Calculations on a free-standing (011) film of 8 cation layers cut from monoclinic (P21/c) Hf0.5Zr0.5O2 (Hf and Zr in alternate planes, with 1 × (3 O replaced by 2 N) on each face per 38 Å² cell) with r2SCAN+rVV10 (remark: not checked against measurements) yield a surface stress σs parallel to the 5.11 Å side of the cell (+ tensile, − compressive) of -1.96 N/m, a τ⊥ (surface stress normal to the 5.11 Å cell edge, tension positive) of 2.94 N/m and an absolute in-plane shear surface stress parallel to the 5.11 Å cell edge of 1.44 N/m.